First-principles data

monoclinic AuCaO2 (C2/m, #12) / PET-OMAD-S (machine-learned potential) / lowest q = 0 optical phonon frequency ν_opt (minus sign if imaginary) 73.01 cm-1 / κ_l,avg (300 K) 5.088 W/(m·K) / average κ_L at 300 K (isotopically pure) 5.107 W/(m·K)